Relaxed structures from a DFT study of Be on C's site next to Si on C's site in C (Fd-3m)

They can include metastable forms and reference structures, such as a clean host or a free molecule. Learned potentials proposed many of the starting structures, and made any amorphous part.

A periodic cell (BeC254Si), relaxed in DD-r2SCAN (17.3% exact exchange):
256
Lattice="-7.0916 7.0916 7.0916 7.0916 -7.0916 7.0916 7.0916 7.0916 -7.0916" pbc="T T T"
C 6.205 6.204 -6.205
C 5.319 7.092 -5.319
C 4.433 6.206 -4.433
C 7.089 3.545 -3.545
C 5.319 5.318 -3.548
C 3.549 7.096 -3.547
C 2.661 2.661 -2.66
C 4.432 4.428 -2.664
C 7.97 4.433 -2.654
C 2.666 6.211 -2.663
C 6.204 6.204 -2.663
C 4.433 7.979 -2.662
C 2.659 9.751 -2.658
C 9.708 2.672 -2.612
C 3.545 1.772 -1.773
C 7.084 1.772 -1.769
C 5.317 3.541 -1.777
C 1.779 3.553 -1.774
C 3.548 5.313 -1.782
C 7.087 5.318 -1.775
C 5.319 7.088 -1.78
C 3.546 8.863 -1.774
C 1.775 10.636 -1.768
C 10.588 1.771 -1.74
C 8.835 3.548 -1.748
C 2.658 0.886 -0.885
C 6.201 0.886 -0.885
C 9.725 0.887 -0.863
C 0.894 2.672 -0.878
C 4.43 2.657 -0.887
C 7.96 2.66 -0.871
C 2.661 4.431 -0.888
C 6.201 4.424 -0.892
C 0.886 6.21 -0.885
C 4.43 6.19 -0.903
C 2.657 7.973 -0.893
C 0.887 9.749 -0.885
C -0.001 0 0
C 7.088 0.003 0.001
C 10.629 0.001 0.008
C 1.774 1.773 0.003
C 5.315 1.771 0.001
C 8.848 1.773 0.015
C 3.545 3.543 -0.001
C 7.081 3.543 0.006
C -0.002 3.553 0.008
C 1.77 5.315 -0.002
C 5.317 5.304 -0.015
C 3.542 7.067 -0.028
C 1.771 8.86 0
C 0.004 10.636 0.003
C 4.418 7.931 0.845
C 6.209 -0.88 0.886
C 9.751 -0.885 0.89
C 0.887 0.886 0.887
C 4.431 0.885 0.888
C 7.971 0.89 0.894
C 11.521 0.887 0.889
C -0.888 2.661 0.889
C 2.659 2.658 0.888
C 6.199 2.658 0.891
C 9.746 2.661 0.892
C 0.884 4.431 0.89
C 4.43 4.427 0.883
C 7.975 4.429 0.888
C -0.891 6.211 0.894
C 2.652 6.194 0.88
C 6.204 6.182 0.861
C 0.878 7.973 0.886
C 2.669 9.728 0.897
C -0.886 9.752 0.888
C 0.895 11.518 0.893
C 5.32 7.058 1.724
C 3.508 8.749 1.736
C 10.639 -1.772 1.773
C 7.116 -1.745 1.77
C 1.775 -0.005 1.774
C 5.319 0.001 1.774
C 8.869 0.009 1.776
C -0.001 1.772 1.773
C 3.545 1.771 1.773
C 7.086 1.774 1.778
C 10.636 1.776 1.776
C -1.777 3.546 1.776
C 1.771 3.543 1.773
C 5.315 3.543 1.773
C 8.862 3.546 1.776
C -0.01 5.313 1.776
C 3.54 5.312 1.769
C 7.09 5.311 1.765
C -1.775 7.096 1.778
C 1.744 7.067 1.77
C -0.002 8.863 1.774
C -1.772 10.637 1.773
C 1.787 10.624 1.786
C 0.004 12.407 1.774
C 6.251 -2.618 2.647
C 2.617 7.931 2.647
C 2.669 -2.67 2.682
C 9.755 -2.656 2.658
C 0.887 -0.888 2.661
C 4.435 -0.886 2.663
C 7.992 -0.87 2.659
C -0.887 0.886 2.659
C 2.659 0.885 2.659
C 6.203 0.889 2.662
C 9.754 0.892 2.66
C -2.661 2.66 2.661
C 0.885 2.657 2.659
C 4.431 2.658 2.659
C 7.976 2.66 2.662
C -0.893 4.428 2.66
C 2.655 4.427 2.658
C 6.203 4.43 2.658
C -2.661 6.206 2.662
C 0.869 6.19 2.659
C 4.426 6.199 2.654
C -0.89 7.979 2.662
C 0.885 9.747 2.663
C -2.659 9.751 2.659
C -0.886 11.523 2.659
C 7.124 -3.497 3.548
C 8.878 -1.758 3.546
C 0 -0.001 3.544
C 3.546 0.001 3.547
C 7.094 0.007 3.547
C -1.774 1.772 3.545
C 1.773 1.771 3.543
C 5.318 1.774 3.546
C 8.865 1.776 3.548
C -3.547 3.546 3.548
C -0.005 3.541 3.545
C 3.545 3.543 3.543
C 7.09 3.546 3.547
C -1.777 5.318 3.548
C 1.756 5.304 3.546
C 5.311 5.315 3.54
C -3.547 7.092 3.547
C -0.008 7.088 3.547
C 3.496 7.058 3.548
C -1.775 8.864 3.546
C -3.544 10.637 3.543
C 1.771 -1.772 3.551
C 5.322 -1.762 3.55
C 1.76 8.86 3.55
C 3.508 -3.509 3.661
C 8.001 -2.634 4.432
C 2.657 -0.88 4.437
C 6.207 -0.878 4.436
C 0.886 0.886 4.429
C 4.433 0.889 4.432
C 7.978 0.89 4.432
C -0.888 2.657 4.43
C 2.662 2.658 4.427
C 6.205 2.66 4.433
C -2.661 4.431 4.434
C 0.88 4.424 4.429
C 4.429 4.43 4.432
C 7.978 4.432 4.433
C -4.433 6.204 4.433
C -0.891 6.204 4.432
C 2.633 6.182 4.432
C 6.196 6.198 4.424
C -2.661 7.977 4.433
C 0.877 7.975 4.436
C -0.89 9.749 4.432
C 6.223 -4.292 4.451
C 4.418 -2.618 4.479
C 4.29 7.959 4.451
C 7.1 -5.292 5.329
C 7.095 -1.761 5.324
C 3.542 -1.745 5.344
C 1.773 0.003 5.316
C 5.319 0.007 5.322
C 8.864 0.003 5.316
C 0.002 1.772 5.312
C 3.549 1.774 5.315
C 7.091 1.775 5.32
C -1.773 3.545 5.318
C 1.777 3.543 5.31
C 5.319 3.546 5.319
C -3.546 5.316 5.324
C -0.004 5.318 5.316
C 3.537 5.311 5.318
C 7.091 5.319 5.319
C -5.321 7.091 5.319
C -1.776 7.091 5.32
C 1.76 7.087 5.324
C 5.29 7.082 5.329
C 5.32 -3.497 5.352
C 6.196 -6.197 6.213
C 4.426 -4.427 6.211
C 2.652 -2.653 6.216
C 6.204 -2.634 6.229
C 0.886 -0.888 6.2
C 4.43 -0.87 6.22
C -0.884 0.883 6.197
C 2.666 0.89 6.2
C 6.204 0.89 6.206
C -2.657 2.655 6.205
C 0.9 2.66 6.189
C 4.433 2.66 6.205
C -4.427 4.426 6.215
C -0.883 4.433 6.198
C 2.659 4.429 6.204
C 6.205 4.432 6.207
C -6.206 6.205 6.206
C -2.659 6.204 6.207
C 0.88 6.204 6.206
C 4.418 6.197 6.214
C 5.311 -5.313 7.096
C 3.54 -3.542 7.098
C 1.77 -1.771 7.096
C 5.317 -1.758 7.107
C 0.004 -0.005 7.08
C 3.548 0.009 7.097
C 7.087 0.003 7.093
C -1.77 1.769 7.08
C 1.787 1.773 7.076
C 5.319 1.776 7.093
C -3.534 3.533 7.107
C 0.024 3.548 7.064
C 3.547 3.546 7.091
C -5.315 5.314 7.097
C -1.769 5.319 7.091
C 1.776 5.321 7.09
C 5.317 5.316 7.094
C -3.546 7.087 7.095
C -0.841 2.672 7.937
C 4.43 -2.656 7.984
C 2.661 -0.885 7.979
C 0.909 0.887 7.953
C 4.432 0.892 7.982
C 2.664 2.661 7.975
C -2.638 4.422 7.989
C 0.896 4.439 7.972
C 4.433 4.431 7.979
C -4.427 6.196 7.984
C 0.032 1.771 8.816
C -1.659 3.582 8.828
C 3.545 -1.772 8.867
C 1.779 0.001 8.857
C 3.547 1.776 8.865
C 1.778 3.55 8.86
C -3.534 5.304 8.878
C -0.869 0.867 9.61
C 0.894 -0.895 9.738
C 2.661 0.887 9.749
C 0.891 2.665 9.746
C 2.659 -2.66 9.753
Si -2.437 2.435 9.975
C 1.774 -1.776 10.637
C 0.009 -0.01 10.61
C 1.776 1.779 10.631
Be -1.312 1.311 11.099
C 0.893 0.895 11.516

A periodic cell (BeC254Si, charge -1, net moment 1 μB), relaxed in DD-r2SCAN (17.3% exact exchange):
256
Lattice="-7.0916 7.0916 7.0916 7.0916 -7.0916 7.0916 7.0916 7.0916 -7.0916" pbc="T T T"
C 6.204 6.204 -6.204
C 7.09 5.319 -5.317
C 5.318 7.092 -5.318
C 6.204 4.432 -4.432
C 4.433 6.206 -4.432
C 7.088 3.546 -3.544
C 5.318 5.318 -3.547
C 3.549 7.095 -3.546
C 2.66 2.66 -2.659
C 4.432 4.428 -2.663
C 7.968 4.435 -2.654
C 2.666 6.21 -2.662
C 6.203 6.205 -2.661
C 4.433 7.979 -2.661
C 2.659 9.751 -2.659
C 9.713 2.67 -2.618
C 3.545 1.773 -1.773
C 7.085 1.773 -1.77
C 1.78 3.55 -1.77
C 5.317 3.541 -1.776
C 3.548 5.313 -1.78
C 7.087 5.318 -1.774
C 5.318 7.089 -1.778
C 3.545 8.864 -1.775
C 10.604 1.761 -1.743
C 8.838 3.546 -1.748
C 2.659 0.887 -0.884
C 6.202 0.888 -0.886
C 9.728 0.888 -0.863
C 0.904 2.661 -0.867
C 4.431 2.658 -0.886
C 7.962 2.66 -0.871
C 2.662 4.431 -0.887
C 6.201 4.425 -0.891
C 0.886 6.208 -0.885
C 4.431 6.19 -0.901
C 2.655 7.973 -0.895
C 3.546 0.001 0
C 7.089 0.004 0.001
C 10.632 -0.003 0.009
C 1.782 1.775 0.01
C 5.316 1.773 0.001
C 8.85 1.772 0.015
C 0.002 3.55 0.009
C 3.546 3.544 0.001
C 7.083 3.543 0.006
C 1.771 5.315 -0.001
C 5.319 5.304 -0.013
C 3.545 7.067 -0.025
C 1.755 8.863 -0.016
C 4.421 7.937 0.85
C 2.66 -0.887 0.889
C 6.209 -0.877 0.884
C 9.752 -0.886 0.891
C 0.887 0.887 0.888
C 4.431 0.887 0.888
C 7.972 0.89 0.895
C 11.522 0.887 0.889
C -0.888 2.66 0.889
C 2.664 2.657 0.892
C 6.2 2.659 0.891
C 9.748 2.659 0.891
C 0.885 4.431 0.891
C 4.431 4.428 0.885
C 7.976 4.428 0.889
C -0.891 6.21 0.895
C 2.654 6.195 0.882
C 6.202 6.182 0.865
C 0.876 7.973 0.884
C 2.639 9.733 0.868
C -0.888 9.751 0.888
C 0.886 11.522 0.889
C 5.33 7.062 1.741
C 3.46 8.757 1.689
C 3.549 -1.772 1.778
C 10.638 -1.774 1.775
C 7.115 -1.747 1.774
C 1.771 0.001 1.774
C 5.319 0.003 1.773
C 8.869 0.008 1.777
C -0.001 1.773 1.774
C 3.547 1.773 1.776
C 7.087 1.774 1.778
C 10.638 1.774 1.775
C -1.775 3.545 1.775
C 1.773 3.544 1.775
C 5.316 3.544 1.775
C 8.864 3.544 1.775
C -0.009 5.313 1.777
C 3.544 5.314 1.772
C 7.093 5.31 1.769
C -1.775 7.095 1.778
C 1.746 7.067 1.774
C -0.004 8.863 1.773
C -1.774 10.635 1.776
C 1.771 10.633 1.778
C 6.245 -2.622 2.649
C 2.621 7.937 2.649
C 9.754 -2.657 2.66
C 2.639 -2.64 2.678
C 0.877 -0.878 2.662
C 4.433 -0.883 2.662
C 7.992 -0.871 2.659
C -0.889 0.888 2.66
C 2.659 0.887 2.66
C 6.203 0.889 2.662
C 9.754 0.891 2.66
C -2.66 2.658 2.66
C 0.885 2.658 2.659
C 4.432 2.659 2.661
C 7.977 2.66 2.662
C -0.892 4.428 2.66
C 2.656 4.428 2.66
C 6.204 4.43 2.659
C -2.661 6.206 2.662
C 0.87 6.19 2.659
C 4.43 6.201 2.658
C -0.89 7.979 2.662
C 0.882 9.749 2.662
C -2.66 9.75 2.661
C 1.755 -1.756 3.547
C 5.32 -1.763 3.549
C 8.878 -1.759 3.548
C -0.005 0.004 3.545
C 3.545 0.003 3.547
C 7.093 0.005 3.547
C -1.774 1.773 3.545
C 1.773 1.773 3.545
C 5.318 1.774 3.546
C 8.864 1.775 3.547
C -3.544 3.543 3.546
C -0.005 3.541 3.546
C 3.546 3.544 3.545
C 7.09 3.546 3.547
C -1.776 5.318 3.547
C 1.758 5.304 3.548
C 5.316 5.317 3.544
C -3.547 7.092 3.547
C -0.006 7.089 3.547
C -1.775 8.864 3.546
C 1.762 8.862 3.549
C -3.545 10.636 3.545
C 7.12 -3.514 3.559
C 3.512 7.062 3.559
C 3.461 -3.462 3.654
C 8 -2.638 4.431
C 2.655 -0.877 4.437
C 6.207 -0.88 4.435
C 0.885 0.888 4.43
C 4.433 0.889 4.432
C 7.977 0.889 4.431
C -0.888 2.657 4.43
C 2.662 2.659 4.428
C 6.203 2.66 4.431
C -2.66 4.432 4.432
C 0.88 4.425 4.429
C 4.431 4.43 4.433
C 7.979 4.431 4.432
C -4.432 6.204 4.432
C -0.89 6.205 4.431
C 2.636 6.182 4.431
C 6.2 6.202 4.429
C -2.661 7.98 4.431
C 0.879 7.976 4.435
C -0.89 9.749 4.432
C 6.274 -4.323 4.502
C 4.421 -2.622 4.474
C 4.322 7.909 4.502
C 7.109 -5.292 5.338
C 5.33 -3.514 5.349
C 7.095 -1.765 5.323
C 3.545 -1.747 5.344
C 1.772 0.004 5.318
C 5.318 0.005 5.322
C 8.864 0.001 5.315
C 0.002 1.773 5.314
C 3.549 1.774 5.316
C 7.087 1.775 5.315
C -1.773 3.546 5.316
C 1.777 3.543 5.311
C 5.318 3.546 5.319
C 8.863 3.545 5.318
C -3.546 5.319 5.318
C -0.002 5.318 5.315
C 3.541 5.31 5.322
C 7.089 5.32 5.318
C -1.776 7.096 5.315
C 1.763 7.087 5.323
C 5.291 7.073 5.338
C 6.2 -6.201 6.209
C 4.43 -4.431 6.21
C 2.654 -2.655 6.216
C 6.202 -2.638 6.229
C 0.886 -0.887 6.203
C 4.431 -0.871 6.221
C -0.885 0.884 6.199
C 2.666 0.89 6.201
C 6.203 0.889 6.205
C -2.659 2.657 6.202
C 0.9 2.66 6.19
C 4.433 2.66 6.205
C 7.969 2.657 6.198
C -4.432 4.431 6.207
C -0.883 4.435 6.197
C 2.66 4.428 6.205
C 6.204 4.431 6.207
C -2.658 6.213 6.198
C 0.882 6.205 6.206
C 4.429 6.186 6.225
C 7.089 -7.09 7.091
C 5.316 -5.317 7.094
C 3.544 -3.545 7.097
C 1.771 -1.772 7.096
C 5.319 -1.759 7.107
C 0.003 -0.004 7.084
C 3.548 0.008 7.098
C 7.087 0.001 7.093
C -1.772 1.77 7.082
C 1.787 1.772 7.079
C 5.318 1.775 7.093
C -3.543 3.541 7.091
C 0.023 3.546 7.066
C 3.547 3.544 7.093
C 7.09 3.545 7.091
C -5.319 5.318 7.093
C -1.773 5.335 7.075
C 1.776 5.32 7.091
C 5.315 5.309 7.102
C -0.846 2.67 7.941
C 4.431 -2.657 7.983
C 2.662 -0.886 7.98
C 0.908 0.888 7.957
C 4.432 0.891 7.983
C 2.663 2.659 7.977
C 0.896 4.437 7.974
C 4.433 4.427 7.984
C -2.642 4.452 7.959
C 0.028 1.761 8.833
C -1.666 3.63 8.781
C 3.546 -1.774 8.867
C 1.78 -0.003 8.861
C 3.546 1.774 8.866
C 1.777 3.547 8.864
C -0.818 0.817 9.643
C 0.904 -0.906 9.75
C 0.889 2.661 9.75
C 2.664 -2.665 9.753
C 2.66 0.886 9.751
Si -2.58 2.579 9.832
C 1.782 -1.783 10.636
C 0.018 -0.019 10.611
C 1.774 1.775 10.636
Be -1.511 1.51 10.901
C 0.889 0.89 11.52
C 1.771 0.002 12.409
C 0.884 -0.885 13.296

A periodic cell (BeC254Si, charge -2), relaxed in DD-r2SCAN (17.3% exact exchange):
256
Lattice="-7.0916 7.0916 7.0916 7.0916 -7.0916 7.0916 7.0916 7.0916 -7.0916" pbc="T T T"
C 6.203 6.203 -6.201
C 7.086 5.322 -5.317
C 5.317 7.092 -5.317
C 6.202 4.432 -4.431
C 4.432 6.205 -4.431
C 7.087 3.547 -3.544
C 5.317 5.318 -3.546
C 3.548 7.094 -3.545
C 2.66 2.659 -2.658
C 6.202 2.658 -2.66
C 4.431 4.428 -2.662
C 7.967 4.437 -2.655
C 2.665 6.209 -2.662
C 6.201 6.207 -2.66
C 4.432 7.979 -2.661
C 9.72 2.672 -2.629
C 3.546 1.774 -1.773
C 7.088 1.773 -1.771
C 10.622 1.755 -1.752
C 1.78 3.547 -1.767
C 5.318 3.542 -1.775
C 8.841 3.544 -1.751
C 3.548 5.314 -1.778
C 7.086 5.319 -1.772
C 5.317 7.09 -1.775
C 3.544 8.864 -1.776
C 2.662 0.888 -0.883
C 6.203 0.889 -0.888
C 9.734 0.89 -0.867
C 0.913 2.654 -0.858
C 4.432 2.659 -0.886
C 7.964 2.66 -0.873
C 2.662 4.43 -0.886
C 6.201 4.426 -0.889
C 0.885 6.206 -0.886
C 4.43 6.192 -0.899
C 2.653 7.974 -0.896
C -0.002 0.001 0.002
C 3.546 0.004 -0.002
C 7.091 0.004 0
C 10.635 -0.005 0.009
C 1.788 1.776 0.016
C 5.317 1.774 0.001
C 8.853 1.771 0.013
C 0.004 3.547 0.009
C 3.548 3.545 0.003
C 7.085 3.543 0.005
C 1.772 5.315 0
C 5.32 5.306 -0.01
C 3.547 7.071 -0.022
C 1.744 8.867 -0.028
C 2.621 9.736 0.849
C 2.658 -0.882 0.886
C 6.208 -0.876 0.882
C 9.752 -0.886 0.891
C 0.888 0.888 0.89
C 4.432 0.888 0.887
C 7.974 0.89 0.893
C 11.523 0.886 0.889
C -0.887 2.659 0.889
C 2.667 2.657 0.896
C 6.201 2.659 0.891
C 9.75 2.658 0.89
C 0.885 4.43 0.891
C 4.432 4.429 0.887
C 7.977 4.428 0.889
C -0.891 6.209 0.893
C 2.656 6.197 0.884
C 6.201 6.186 0.871
C 4.419 7.948 0.857
C 0.875 7.974 0.882
C 0.881 11.525 0.886
C 3.434 8.776 1.662
C 3.543 -1.763 1.772
C 7.112 -1.751 1.776
C 10.637 -1.776 1.777
C 1.769 0.004 1.775
C 5.319 0.003 1.773
C 8.869 0.006 1.777
C -0.001 1.774 1.774
C 3.549 1.774 1.778
C 7.088 1.773 1.777
C 10.638 1.773 1.774
C -1.774 3.544 1.774
C 1.775 3.545 1.777
C 5.318 3.545 1.775
C 8.866 3.543 1.774
C -0.007 5.314 1.777
C 3.547 5.317 1.775
C 7.096 5.31 1.772
C -1.774 7.094 1.777
C 1.75 7.071 1.776
C 5.336 7.071 1.759
C -0.004 8.864 1.773
C -1.775 10.633 1.778
C 1.762 10.639 1.772
C 6.234 -2.63 2.647
C 2.629 7.948 2.647
C 9.753 -2.659 2.661
C 2.621 -2.622 2.675
C 0.87 -0.871 2.663
C 4.431 -0.882 2.66
C 7.99 -0.874 2.659
C -0.891 0.89 2.661
C 2.659 0.888 2.661
C 6.203 0.888 2.661
C 9.754 0.89 2.66
C -2.659 2.658 2.66
C 0.885 2.659 2.66
C 4.433 2.659 2.662
C 7.977 2.659 2.661
C -0.891 4.428 2.66
C 2.658 4.429 2.661
C 6.205 4.431 2.66
C -2.66 6.205 2.661
C 0.873 6.192 2.659
C 4.433 6.205 2.662
C -0.889 7.979 2.661
C -2.66 9.749 2.662
C 0.881 9.751 2.66
C 5.318 -1.767 3.546
C 8.876 -1.763 3.549
C 1.744 -1.745 3.544
C -0.009 0.008 3.545
C 3.544 0.003 3.547
C 7.092 0.003 3.546
C -1.774 1.773 3.545
C 1.772 1.774 3.546
C 5.317 1.774 3.546
C 8.864 1.773 3.546
C -3.542 3.541 3.545
C -0.004 3.542 3.546
C 3.547 3.545 3.546
C 7.09 3.545 3.546
C -1.774 5.318 3.546
C 1.762 5.306 3.549
C 5.319 5.318 3.547
C -3.546 7.092 3.546
C -0.004 7.09 3.546
C -1.775 8.865 3.546
C 1.766 8.865 3.546
C -3.546 10.635 3.546
C 7.111 -3.531 3.564
C 3.434 -3.435 3.635
C 3.53 7.071 3.564
C 7.996 -2.644 4.429
C 2.653 -0.876 4.437
C 6.205 -0.884 4.433
C 0.884 0.889 4.432
C 4.432 0.888 4.432
C 7.975 0.887 4.43
C -0.888 2.658 4.431
C 2.662 2.659 4.429
C 6.201 2.659 4.429
C 9.751 2.658 4.431
C -2.659 4.432 4.431
C 0.882 4.426 4.429
C 4.432 4.431 4.434
C 7.98 4.429 4.431
C -4.43 6.203 4.431
C -0.888 6.207 4.43
C 2.643 6.186 4.429
C 6.205 6.2 4.434
C -2.66 7.981 4.429
C 0.883 7.977 4.434
C 6.295 -4.361 4.524
C 4.419 -2.63 4.463
C 4.36 7.887 4.524
C 7.119 -5.294 5.348
C 5.336 -3.531 5.34
C 3.547 -1.751 5.34
C 7.093 -1.769 5.322
C 1.772 0.004 5.319
C 5.317 0.003 5.321
C 8.863 0 5.315
C 0.001 1.773 5.316
C 3.548 1.773 5.316
C 7.083 1.774 5.311
C -1.773 3.547 5.316
C 1.777 3.543 5.313
C 5.317 3.545 5.319
C 8.861 3.545 5.315
C -3.546 5.322 5.315
C -0.001 5.319 5.315
C 3.543 5.31 5.325
C 7.089 5.317 5.318
C -5.318 7.093 5.318
C -1.775 7.1 5.311
C 1.768 7.089 5.322
C 5.293 7.063 5.348
C 6.205 -6.206 6.211
C 4.433 -4.434 6.206
C 2.656 -2.657 6.214
C 6.201 -2.644 6.224
C 0.885 -0.886 6.205
C 4.43 -0.874 6.219
C -0.887 0.886 6.203
C 2.665 0.89 6.202
C 6.201 0.887 6.204
C -2.661 2.659 6.201
C 0.899 2.66 6.193
C 4.432 2.659 6.206
C 7.962 2.656 6.191
C -4.434 4.433 6.201
C -0.884 4.437 6.196
C 2.66 4.428 6.206
C 6.203 4.429 6.208
C -2.657 6.22 6.191
C 0.884 6.205 6.205
C 4.436 6.178 6.233
C 5.319 -5.32 7.093
C 3.547 -3.548 7.094
C 1.772 -1.773 7.096
C 5.32 -1.763 7.105
C 0.002 -0.003 7.088
C 3.548 0.006 7.097
C 7.086 0 7.092
C -1.774 1.773 7.086
C 1.784 1.771 7.082
C 5.317 1.773 7.093
C -3.549 3.548 7.082
C 0.02 3.544 7.07
C 3.546 3.543 7.095
C 7.086 3.545 7.089
C -5.321 5.32 7.091
C -1.777 5.347 7.064
C 1.775 5.319 7.092
C 5.314 5.303 7.108
C -0.857 2.672 7.949
C -2.645 4.47 7.941
C 4.432 -2.659 7.981
C 2.662 -0.886 7.98
C 0.904 0.89 7.963
C 4.431 0.89 7.982
C 2.661 2.658 7.978
C 6.202 2.658 7.979
C 0.894 4.435 7.976
C 4.433 4.423 7.988
C -1.685 3.657 8.754
C 3.548 -1.776 8.866
C 1.78 -0.005 8.864
C 0.019 1.755 8.85
C 3.546 1.773 8.867
C 1.774 3.544 8.867
C -0.797 0.795 9.68
C 2.667 -2.668 9.753
C 0.913 -0.914 9.756
C 2.66 0.886 9.752
Si -2.626 2.625 9.786
C 0.885 2.657 9.754
C 1.788 -1.789 10.634
C 0.028 -0.029 10.614
C 1.773 1.772 10.639
Be -1.597 1.596 10.815
C 0.891 0.886 11.525
C 0.885 -0.886 13.297
